Simulation summary

compound  symmetry  system  theory  remark  result
substitutional Bi on the Ti site in amorphous Ti42Si8N50  -  averaged over the different sites  r2SCAN  not checked against measurements; a learned potential made the glass; some hops don't start from their lowest state; sites were chosen for an easy hop of the host's atom  E_m into a neighbouring V_Ti 0.51 eV
α-Al2O3  -  Co hopping between interstitial positions, path: the lowest for long-range travel along one line, charge +3  PBEsol  a change of spin could lower the barrier; not checked against measurements  diffusion energy barrier 3.35 eV; ΔV_m (> 0 if the migration barrier rises under compression) 5.6 Å³
wurtzite GaN  -  S_N–B_Ga pair, charge +1, Cs symmetry, local vibrational mode: the 8th highest of 8, mostly of atoms other than the defect's B, in a phonon gap  r2SCAN  its lab check passed, but had no case like this  ω_harm 389 cm-1; harmonic frequency with ³⁴S substituted for ³²S at a site 2.09 Å from the defect's B 381 cm-1
bare (100) surface of ZrN  -  ordered monolayer of the amine C8H19N (R-NH2 → RNH2*, R = octyl), 1-molecule cell, 3.18 molecules/nm²  rev-vdW-DF2  -  no. of gauche bonds in tails 0 per cell; average number of bonds to the surface 1 per molecule; N–Zr adsorption bond length (N of the molecule, Zr of the surface) 2.45 Å
the reaction SiCl4* → SiCl3* + Cl* on Co/Si-terminated CoSi(100) precovered with 3.2 Me-amd per nm²  -  1.56 nm² cell, Me-amd: N,N'-dimethylacetamidinate  r²SCAN+rVV10//rev-vdW-DF2  the same calculation in rev-vdW-DF2 missed its lab check on clean surfaces' barriers; the layer has a lower arrangement that the search missed; the barrier may be too low, as DFT didn't follow the whole path; a lower path may have been missed; the slab's lower magnetic state isn't used  reaction barrier measured from the adsorbed reactant 0.55 eV
Al on Si sites at the (211) twin boundary in C11b WSi2  -  Si substitutional site, 1.2 Å off the boundary plane, 1 solute/0.85 nm²  r2SCAN  not checked against measurements  impurity segregation energy with respect to a substitutional lattice site in bulk WSi2 (negative if bound) 0.12 eV
HfZrO4  Pc, #7  Ga_Hf–C_O pair, polar orthorhombic phase, Hf and Zr in alternate (001) planes, charge +3, at a 3-fold site of O, C1 symmetry, local vibrational mode: the highest of 4  PBEsol at r²SCAN's lattice  its lab check passed, but had no case like this; the structure may be metastable in r2SCAN  ω_harm 1099 cm-1
Gd:HfO2 in the antipolar Pbca phase, 12.5 cation% Gd, with compensating V_O on 3.12% of O sites  -  epitaxial constraint: polar phase (111), biaxial strain 0%, orientation of lowest energy for this phase, 1 SQS, Hf28Gd4O62  HSE06 on r²SCAN+rVV10 geometries  not checked against measurements  ΔE relative to the polar Pca2_1 film -0.2 meV per formula unit
β-Si3N4  P63/m  Mg on Si's site next to P on Si's site, charge +1, spin 1, about C1 symmetry, nucleus: P with 4 N at 1.57 to 1.69 Å, part of the defect, 3.58 Å from the atom with the most spin  DD-PBE0 on HSE06 geometries  the isotropic part lacks core polarization  ³¹P isotropic hyperfine interaction a_iso -2.67 MHz; b(³¹P) (A∥ = a + 2b) 0.47 MHz
oxygen diffusion along the [001]-tilt Σ13 (510) symmetric grain boundary in bcc W  -  -  PBEsol  the same calculation in r2SCAN missed its lab check  sum of migration energy along [001] and any defect formation energy 0.74 eV; sum of migration energy along [1-50] and any defect formation energy 3.30 eV; change in diffusion activation energy from bulk to boundary (direction of lowest activation energy) 0.54 eV; lowest grain-boundary diffusion activation energy relative to bulk, including the segregation energy -2.68 eV
OH-covered a-InGaZnO4 with 6.9 OH sites per nm²  -  reaction O-H* + Sn(iPr)(NMe2)3 → O-Sn(iPr)(NMe2)2* + HNMe2 (first ligand exchange), lateral cell size 1.16 nm²  HSE06-D3(BJ)//r²SCAN+rVV10  r2SCAN+rVV10 missed its lab check on barriers; a barrierless path may exist; one patch of a glass that a learned potential made  activation energy from the adsorbed state 0.24 eV; ΔE_TS (vs. separated reactants) -1.42 eV; reverse activation energy relative to the adsorbed products 0.77 eV; effective activation barrier E_eff (maximum height of any state above any preceding state, desorption included) 0.59 eV
gaseous SnMe(NH2)  -  name: amido(methyl)tin  binary-encounter-Bethe (BEB) theory on G0W0 levels//ωB97X-D3(BJ)  not checked against measurements  energy of the electron-impact ionisation cross-section maximum 62 eV
In-Ga-O in the amorphous phase (In:Ga at. ratio 2:1)  -  O atom (of those within 4 Å) whose 1s level changes most at an O vacancy (charge +2)  LAK ΔSCF on r²SCAN geometries  not checked against measurements; a learned potential made the glass; without the cell's charged background, about 0.2 eV higher per unit of positive charge; some sites aren't minima in HSE06; some sites include a lasting rearrangement of the glass  chemical shift of the O 1s binding energy with respect to its average in the defect-free film, averaged over the 6 O atoms bound to 3 In and 1 Ga 0.13 eV; chemical shift of the O 1s binding energy with respect to its average in the defect-free film, averaged over the 4 O atoms bound to 1 In and 2 Ga 0.67 eV
the reaction CH3CH2OH* → CH2CH2OH* + H* on Ir(111) precovered with 1.9 hfac per nm²  -  1.61 nm² cell, hfac: hexafluoroacetylacetonate  harmonic transition-state theory on optB88-vdW//rev-vdW-DF2  the same calculation in rev-vdW-DF2 missed its lab check on clean surfaces' barriers; any barrier to entering the layer is left out  log10(s_r) at 300 °C, with s_r the reactive sticking coefficient without blocking by the layer -0.9
In-Ga-O in the amorphous phase (In:Ga at. ratio 1:2)  -  O atom (bonded to 3 In and 1 Ga at 1.93 to 2.33 Å), defect-free, melt-quenched sample 8  r2SCAN  such values missed their lab check; a learned potential made the glass  ¹⁷O quadrupolar coupling constant C_Q 2.39 MHz; electric-field-gradient (EFG) asymmetry η 0.49
Mo((CH3)3CN)2Cl2 adsorbed on Mo(110) precovered with 24.0 B per nm²  -  lateral cell area: 1.75 nm²  rev-vdW-DF2  this method missed its lab check on clean surfaces; an adsorbed state may be short-lived; the search may have missed a lower arrangement of the layer  binding energy to the surface (negative if bound) -3.53 eV